Simulation summary

Formula; System; Method; Remark; Ionization potential [eV]
SnPtS3Se; sheet; HSE03; doubtful; 6.76
SnPtS4; sheet, +2% biaxial strain in its plane; PW91; -; 6.30
GeSb2Te4; 2D sheet; LDA; doubtful; 4.75
Zr2TiS6; 2D sheet, uniaxial strain ε_yy = +1.2%, y in-plane and ⊥ shortest lattice vector; PBE; -; 6.18
MoSSe; 2D sheet, -2% in-plane biaxial strain; r²SCAN; -; 5.72
PbCl2; 2D sheet, uniaxial strain ε_xx = +0.5%, x ∥ shortest lattice vector; PBE; -; 7.45
SnO; 2D sheet; rSCAN; -; 5.84
ordered W0.5Mo0.5O3; 2D sheet; PBEsol; doubtful; 8.72
H2FeO2; 2D sheet, +1% in-plane biaxial strain; HSE06; -; 2.59
GeSb2Se4; 2D sheet, uniaxial strain ε_yy = +1%, y in-plane and ⊥ shortest lattice vector; r²SCAN; doubtful; 4.95
GeS; sheet, +1% biaxial strain in its plane; BLYP; -; 4.94
PtSnSe4; 2D sheet; WC; -; 5.48